Computed values

crystal; symmetry; theory; superconducting gap without 4f moments [meV]; London penetration depth without 4f moments [nm]; coherence length without 4f moments [nm]; Sommerfeld coefficient with phonon enhancement [mJ/(K² mol of formula units)]; states of both spins at Fermi level [per eV per atom]; plasma energy [eV]
NdCuSb2; P4/nmm; DFT (r2SCAN); 0.042; 47; 2900; 4.3; 0.32; 5.0